At the r²SCAN level, a Zn atom (bonded to 5 O; to 4 O without the defect; 2.57 Å from the defect) at interstitial H (charge +1; as a hydroxyl; nearest metals Zn at 2.4 Å, Zn at 2.5 Å, Zn at 2.6 Å, Zn at 2.6 Å and Zn at 2.7 Å) in non-crystalline In-Zn oxide of metal composition In:Zn = 1:5 (remark: such values missed their lab check; a learned potential made the glass; includes a lasting rearrangement of the glass) shows a ⁶⁷Zn quadrupole coupling constant (C_Q) of -12.6 MHz and an EFG tensor asymmetry of 0.44.